DFT results

## borosilicate glass with four B to 15 Si (modelled as Si30B8O72), one H2 molecule, at one cell's bottleneck, in a ring of 7 Si and 7 O atoms, centred 2.06 Å from the nearest atom of the undisturbed glass, closest contact H to O 2.16 Å
r²SCAN+rVV10 results
remark: not checked against measurements; the glass is a bond-switching model
barrier to permeation (highest point of the easiest path through the glass, relative to the free gas): 0.33 eV
barrier to diffusion (highest point of the easiest path through the glass, relative to the lowest site): 0.46 eV
zero-point correction to the barrier to permeation: 0.11 eV

## OSG network (SiCOH) of composition Si22C22O33H66 with as many CH3 groups as silicon atoms, one HCl molecule, in the limiting constriction of one cell, whose centre lies 1.66 Å from the nearest atom of the undistorted network, shortest contact 1.85 Å for H···H
r²SCAN+rVV10 results
remark: not checked against measurements; the glass is a bond-switching model; a lower path may be missing
barrier to permeation (highest point of the easiest path through the glass, relative to the free gas): 0.05 eV
barrier to diffusion (highest point of the easiest path through the glass, relative to the lowest site): 0.53 eV
zero-point correction to the barrier to permeation: 0.03 eV

## amorphous silicon nitride with 20 at.% incorporated H (SiN:H, simulated as Si44N62H26), one Kr atom, in a ring of 7 Si and 7 N atoms at the bottleneck of a single cell, with a closest contact of 2.19 Å (Kr–H), centered 1.42 Å from the nearest atom in the unperturbed amorphous structure
PBE0-D3(BJ) on r²SCAN+rVV10 geometries results
remark: not checked against measurements; the glass is a bond-switching model; bonds of the glass change
barrier to permeation (highest point of the easiest path through the glass, relative to the free gas): 4.39 eV
barrier to diffusion (highest point of the easiest path through the glass, relative to the lowest site): 4.01 eV

## a-SiOCN (11 at.% H, Si40O40N18C10H14 supercell), one N2 molecule
PBE0-D3(BJ) on r²SCAN+rVV10 geometries results
remark: not checked against measurements; the glass is a bond-switching model; for the intact gas, which may also react with the glass
barrier to permeation (highest point of the easiest path through the glass, relative to the free gas, median over 5 cells): 0.83 eV
barrier to diffusion (highest point of the easiest path through the glass, relative to the lowest site, median over 5 cells): 1.15 eV

## normal-density amorphous SiO2 generated by bond switching, one NH3 molecule, one cell's bottleneck, 8 Si/8 O ring, center 1.9 Å from nearest undisplaced glass atom, min. contact N–Si 2.04 Å
r²SCAN on r²SCAN+rVV10 geometries results
remark: not checked against measurements; the glass is a bond-switching model
barrier to permeation (highest point of the easiest path through the glass, relative to the free gas): 0.69 eV
barrier to diffusion (highest point of the easiest path through the glass, relative to the lowest site): 1.39 eV

## hydrogenated amorphous SiC with 42 atomic percent hydrogen (simulated as Si40C44H60), one Kr atom
r²SCAN on r²SCAN+rVV10 geometries results
remark: not checked against measurements; the glass is a bond-switching model
barrier to permeation (highest point of the easiest path through the glass, relative to the free gas, median over 5 cells): 3.07 eV
barrier to diffusion (highest point of the easiest path through the glass, relative to the lowest site, median over 5 cells): 2.48 eV

## TiO2 in non-crystalline form, one Ar atom
r²SCAN on r²SCAN+rVV10 geometries results
remark: not checked against measurements; a learned potential made the glass; in some cells the gas only turns or shifts at the saddle, or the barrier is only a lower bound for its path, or a lower path may be missing, or what the saddle joins is unconfirmed, or the top is approximate, as no saddle converged
barrier to permeation (highest point of the easiest path through the glass, relative to the free gas, median over 5 cells): 4.34 eV
barrier to diffusion (highest point of the easiest path through the glass, relative to the lowest site, median over 5 cells): 3.25 eV

## Si4O5N2 in non-crystalline form, one CO2 molecule, bottleneck of a single cell, ring of 7 Si + 3 N + 4 O, center 2.2 Å from nearest unperturbed host atom, min. contact O–O 2.42 Å
rev-vdW-DF2 on r²SCAN+rVV10 geometries results
remark: not checked against measurements; a learned potential made the glass; for the intact gas, which may also react with the glass
barrier to permeation (highest point of the easiest path through the glass, relative to the free gas): 2.66 eV
barrier to diffusion (highest point of the easiest path through the glass, relative to the lowest site): 2.93 eV

## a-SiBCN (8 at.% H, Si28B24N54C8H10 supercell), one N2 molecule, at one cell's bottleneck, in a ring of 3 Si, 4 B, 1 C and 6 N atoms, centred 1.4 Å from the nearest atom of the undisturbed glass, closest contact N to H 1.91 Å
PBE0-D3(BJ) on r²SCAN+rVV10 geometries results
remark: not checked against measurements; the glass is a bond-switching model; for the intact gas, which may also react with the glass
barrier to permeation (highest point of the easiest path through the glass, relative to the free gas): 1.92 eV
barrier to diffusion (highest point of the easiest path through the glass, relative to the lowest site): 2.29 eV

## amorphous SiO2 with one OH group to six Si (modelled as Si36O75H6), one Xe atom, at one cell's bottleneck, in a ring of 10 Si and 10 O atoms, centred 1.85 Å from the nearest atom of the undisturbed glass, closest contact Xe to H 2.86 Å
PBE0-D3(BJ) on r²SCAN+rVV10 geometries results
remark: not checked against measurements; the glass is a bond-switching model
barrier to permeation (highest point of the easiest path through the glass, relative to the free gas): 2.54 eV
barrier to diffusion (highest point of the easiest path through the glass, relative to the lowest site): 2.64 eV

## organosilicate glass (SiCOH) in porous form (methyl:Si = 2:3, cell formula Si27C18O45H54), one Kr atom, closest guest–host pair Kr···H at 3.08 Å, in one cell's bottleneck centred 3.04 Å from the nearest atom of the glass without the guest
r²SCAN+rVV10 results
remark: not checked against measurements; the glass is a bond-switching model; what the saddle joins is unconfirmed; a lower path may be missing; the top is approximate, as no saddle converged
barrier to permeation (highest point of the easiest path through the glass, relative to the free gas): -0.11 eV
barrier to diffusion (highest point of the easiest path through the glass, relative to the lowest site): 0.09 eV
zero-point correction to the barrier to permeation: 0.00 eV

## amorphous SiCN:H with a hydrogen content of 21 at.% (simulation cell Si46N32C26H28), one NO molecule
r²SCAN+rVV10 results
remark: not checked against measurements; the glass is a bond-switching model; the search can miss sites where the gas takes an electron or reacts; for the intact gas, which may also react with the glass; may be too low, as a cell with no path isn't counted; in some cells the gas reacts beyond the saddle
barrier to permeation (highest point of the easiest path through the glass, relative to the free gas, median over 3 cells): 0.89 eV
barrier to permeation with zero-point energy (highest point of the easiest path through the glass, relative to the free gas, median over 3 cells): 0.94 eV
barrier to diffusion (highest point of the easiest path through the glass, relative to the lowest site, median over 3 cells): 1.27 eV
barrier to diffusion with zero-point energy (highest point of the easiest path through the glass, relative to the lowest site, median over 3 cells): 1.30 eV

## Si2N2O in non-crystalline form, one He atom, at one supercell's bottleneck, ringed by 6 Si, 5 N and 1 O atoms and centred 1.97 Å from the nearest atom of the empty host, with a closest He–O contact of 2.09 Å
r²SCAN on r²SCAN+rVV10 geometries results
remark: not checked against measurements; a learned potential made the glass
barrier to permeation (highest point of the easiest path through the glass, relative to the free gas): 0.78 eV
barrier to diffusion (highest point of the easiest path through the glass, relative to the lowest site): 0.79 eV

## Si40O70 model of amorphous SiOₓ with x = 1.75, one H2 molecule, at the bottleneck of one simulation cell, within a ring of 7 Si and 6 O, centered 2.45 Å from the nearest atom of the unperturbed glass, shortest contact H···O 2.58 Å
rev-vdW-DF2 on r²SCAN+rVV10 geometries results
remark: not checked against measurements; the glass is a bond-switching model
barrier to permeation (highest point of the easiest path through the glass, relative to the free gas): 0.13 eV
barrier to diffusion (highest point of the easiest path through the glass, relative to the lowest site): 0.27 eV

## Si3N4 in non-crystalline form, one H2 molecule, at the bottleneck of one simulation cell, within a ring of 5 Si and 5 N, centered 1.87 Å from the nearest atom of the unperturbed glass, shortest contact H···N 1.94 Å
rev-vdW-DF2 on r²SCAN+rVV10 geometries results
remark: not checked against measurements; a learned potential made the glass; for the intact gas, which may also react with the glass
barrier to permeation (highest point of the easiest path through the glass, relative to the free gas): 1.90 eV
barrier to diffusion (highest point of the easiest path through the glass, relative to the lowest site): 1.88 eV

## FSG (SiOF) with 7 at.% F (modeled as Si36F8O68), one H2O molecule, in a ring of 8 Si and 8 O atoms at the bottleneck of a single cell, with a closest contact of 1.91 Å (H–F), centered 1.72 Å from the nearest atom in the unperturbed amorphous structure
r²SCAN+rVV10 results
remark: not checked against measurements; the glass is a bond-switching model
barrier to permeation (highest point of the easiest path through the glass, relative to the free gas): 0.10 eV
barrier to diffusion (highest point of the easiest path through the glass, relative to the lowest site): 0.67 eV
zero-point correction to the barrier to permeation: 0.11 eV